When Mg5GeBr12 (space group C2/m) is calculated with r²SCAN+rVV10, the mh* (DOS) is 6.3 m₀, the effective density of states in the valence band at 300 K is 4e+20 cm^-3 and the energy separation between the two highest valence bands is 0.87 eV.